{"compound": "WCo4Pt", "space_group": "F-43m", "method": "EAM (force field)", "G_VRH [GPa]": 79.62, "E_VRH [GPa]": 214.5, "c11 [GPa]": 317.3, "c12 [GPa]": 191.7, "c44 [GPa]": 93.30, "highest phonon frequency at q = 0 for the cell used in the calculation [cm⁻¹]": 449.4}
{"compound": "Hf2Sc4CuAu", "space_group": "Pmmm", "system": "1 + 1 superlattice", "method": "PET-OMat-S (machine-learned potential)", "bulk elastic modulus [GPa]": 81}
{"compound": "AlBe₄Ir", "space_group": "F4̄3m", "method": "hybrid DFT (HSE06)", "computed Eg [eV]": 1.2}
{"compound": "Al₄CdMgY₆", "space_group": "P4/mmm", "system": "SL with (m, n) = (1, 1)", "method": "PET-OMat-S (machine-learned potential)", "c44 [GPa]": 57.47, "νH": 0.277, "longitudinal sound speed in the polycrystalline material [km s⁻¹]": 4.688, "polycrystalline shear wave velocity [km s⁻¹]": 2.602, "θD from the mean sound velocity [K]": 297.0}
{"compound": "SnY", "space_group": "Cmcm", "method": "optB88-vdW", "density of states within about 0.4 eV of the Fermi energy [states/eV per atom]": 0.578}
{"compound": "FeNbNi₂", "space_group": "P4/mmm", "method": "DFT (LDA)", "density of states within about 0.4 eV of the Fermi energy [states/eV per atom]": 0.954, "spin polarization near the Fermi level [%]": -17.49, "largest atomic spin magnetic moment [μ_B]": 0.360, "spin-orbit-induced magnetic anisotropy energy (positive for an easy axis) [meV atom⁻¹]": 0.003, "magnetocrystalline anisotropy energy per unit volume (positive values favor an easy axis) [MJ/m³]": 0.037, "local orbital moment on the most magnetic species [μ_B]": 0.020}
{"compound": "SeTe₂", "system": "sheet", "method": "HSE12s", "remark": "doubtful", "E_vac − E_VBM [eV]": 5.9}
{"compound": "GaPd₂Zr", "space_group": "P6₃/mmc", "method": "PET-OMAD-S (machine-learned potential)", "E_form [eV atom⁻¹]": -0.8}
{"compound": "1T-Te₂V", "method": "DFT (LDA)", "density of states within about 0.4 eV of the Fermi energy [states/eV per atom]": 0.955, "spin polarization near the Fermi level [%]": 28.50, "largest atomic spin magnetic moment [μ_B]": 0.804}
{"compound": "ScHBr2", "space_group": "P63/mmc", "method": "r²SCAN+D3(BJ)", "E_form [eV atom⁻¹]": -1.7}
{"compound": "Al₂CuRu", "space_group": "P4/mmm", "system": "SL with (m, n) = (4, 4)", "method": "PET-OMat-S (machine-learned potential)", "E_form [eV atom⁻¹]": -0.4}
{"compound": "Hf₂InTi₂", "space_group": "Pmmm", "system": "SL with (m, n) = (1, 1)", "method": "PET-OMat-S (machine-learned potential)", "bulk elastic modulus [GPa]": 98}
{"compound": "HfSSe", "system": "sheet", "method": "PBE0@PBE", "computed Eg [eV]": 2.4}
{"compound": "MoNbNi₆", "space_group": "P6̄m2", "system": "SL with (m, n) = (1, 1)", "method": "DFT (r2SCAN)", "ρ_calc [g/cc]": 9.511, "⟨dNN⟩ [Å]": 2.502, "lattice constant a [Å]": 5.057, "c-axis length [Å]": 4.266, "mean Mo–neighbor distance (12 nearest neighbors) [Å]": 2.557, "mean Nb–neighbor distance (12 nearest neighbors) [Å]": 2.568}
{"compound": "AlMg₄Y₆Zn", "space_group": "P2/m", "system": "SL with (m, n) = (1, 1)", "method": "DFT-PBEsol", "density of states within about 0.4 eV of the Fermi energy [states/eV per atom]": 0.927}
{"compound": "Hg₄SSe₄TeZn₂", "space_group": "Cm", "system": "SL with (m, n) = (2, 2)", "method": "SG4", "E_form [eV atom⁻¹]": -0.3}
{"compound": "GdCuSi", "space_group": "P63/mmc", "method": "DFT (r2SCAN)", "E_form [eV atom⁻¹]": -0.7}
{"compound": "AuMgPtTa", "space_group": "P4/mmm", "system": "SL with (m, n) = (2, 2)", "method": "MACE-MPA-0 (machine-learned potential)", "G_VRH [GPa]": 56.35, "E_VRH [GPa]": 148.7, "c11 [GPa]": 207.7, "c12 [GPa]": 99.10, "c13 [GPa]": 116.3, "c33 [GPa]": 163.5}
{"compound": "PtSi₂Y", "space_group": "Cmcm", "method": "r²SCAN+rVV10", "remark": "doubtful: it includes the strain energy of another functional's geometry", "E_form [eV atom⁻¹]": -1.1}
{"compound": "GeNi₃Te₂", "system": "sheet", "method": "HSE06+D3(BJ)", "computed Eg [eV]": 0.0}
{"compound": "Er₂GaIr₃", "space_group": "R3̄m", "method": "MACE-MPA-0 (machine-learned potential)", "volume per atom [Å^3/atom]": 18}
{"compound": "Ni₄RhTi", "space_group": "F4̄3m", "method": "SOGGA", "E_form [eV atom⁻¹]": -0.3}
{"compound": "Y2ZnAl", "space_group": "P4/mmm", "method": "PET-OMAD-S (machine-learned potential)", "E_form [eV atom⁻¹]": -0.4}
{"compound": "AgAu", "space_group": "Pm3̄m", "system": "SL with (m, n) = (1, 1)", "method": "rSCAN", "density of states within about 0.4 eV of the Fermi energy [states/eV per atom]": 0.265}
{"compound": "Al₂CoFe₂Ga₂", "space_group": "Cmm2", "system": "SL with (m, n) = (2, 2)", "method": "PET-OMat-S (machine-learned potential)", "bulk elastic modulus [GPa]": 147}
{"compound": "AsPRu₃", "space_group": "P3̄m1", "system": "SL with (m, n) = (2, 2)", "method": "DFT-PBEsol", "density of states within about 0.4 eV of the Fermi energy [states/eV per atom]": 0.675}
{"compound": "CsAlBiH", "space_group": "P3m1", "method": "HLE16", "remark": "doubtful", "hole conductivity effective mass (directional harmonic mean) [m0]": 0.167}
{"compound": "2H-AgGaO₂", "method": "DFT (r2SCAN)", "E_form [eV atom⁻¹]": -1.5}
{"compound": "La₂PSe₂TeY₂", "space_group": "P2/m", "system": "SL with (m, n) = (2, 2)", "method": "DFT (r2SCAN)", "volume per atom [Å^3/atom]": 27}
{"compound": "CLaNbSi₂V", "space_group": "P4/mmm", "system": "SL with (m, n) = (1, 1)", "method": "PBEsol+DMFT", "largest paramagnetic-state d-shell local moment at long times [μ_B]": 0.464, "largest unscreened (instantaneous) d-shell local moment [μ_B]": 1.859, "quasiparticle mass renormalization": 1.334}
{"compound": "Al₂Co₃Ga₂Mn", "space_group": "P4mm", "system": "SL with (m, n) = (2, 2)", "method": "PET-OMat-S (machine-learned potential)", "E_form [eV atom⁻¹]": -0.4}
{"compound": "CdRu₄Y₆Zn", "space_group": "P4/mmm", "system": "SL with (m, n) = (2, 2)", "method": "WC", "remark": "doubtful: differences from other cells or methods may come from unequal k-meshes, smearings or other settings", "density of states within about 0.4 eV of the Fermi energy [states/eV per atom]": 0.650}